Calculated properties

Sr3Sb2O8 (R-3m) was studied in DFT (LDA), where its calculated minimum direct band gap equals 2.649 eV.
Within r²SCAN0, GeSb4S7 (P-3m1) (-0.75% biaxial strain in the (0001) plane) is found to have a calculated minimum direct band gap of 1.504 eV.
aluminium tetraoxycarbide (Al4CO4) (Cmc2_1) (sheared by +4.5% between the [010] and [100] axes) was studied in GW (G0W0@r²SCAN), where its calculated minimum direct band gap equals 6.162 eV and its median ħω of optical transitions equals 11.73 eV.
SnH3BrClF (Pnma) was studied in HSE06+D3(BJ), where its calculated minimum direct band gap equals 4.151 eV, its harmonic mean of the directional hole effective masses equals 3.343 m_0, its Voigt–Reuss–Hill shear modulus equals 2.22 GPa, its Hill-averaged Young's modulus equals 5.68 GPa and its Voigt-Reuss-Hill Poisson ratio ν_VRH equals 0.278.